Simulation summary

VMoF6 (R-3), neutral Mo vacancy, 32-atom cell
functional: PBEsol
calculated HOMO-LUMO energy gap ΔE$_{HL}$: 0.000 eV